AgBaIn₂ in R3m by WC → E_form -0.33 eV atom⁻¹
O₆Sb₂SnSr in R3 by hybrid DFT (HSE06) → calculated minimum direct energy gap 4.218 eV
O₁₆Sc₇Sr₄Y in Pm, at 2 GPa by DFT-PBEsol → volume per atom 12.4 Å3/atom
MgAg4Sn in F-43m by MACE-MPA-0 (machine-learned potential) → frequency of the lowest Γ-point optical mode (negative values denote imaginary frequencies) -38.88 cm^-1
Ti2AuAg3 in P4mm by DFT-PBEsol → elastic tensor component C44 75.87 GPa, largest local magnetic moment (spin contribution) 0.391 μ_B
BeCdGeO₂S₂ in C2 by hybrid DFT (HSE06) → directionally averaged hole effective mass (harmonic mean) 0.701 m0, enthalpy of mixing ΔH_mix from the I4̄ end members BeCdGeO₄ and BeCdGeS₄ 44.47 meV atom⁻¹
ordered In₀.₆Ga₀.₄Sb in R3m by DFT-PBEsol → bulk modulus K 45 GPa
AuCaLi in Imm2, at 6 GPa by PET-OMat-S (machine-learned potential) → volume per atom 19.8 Å3/atom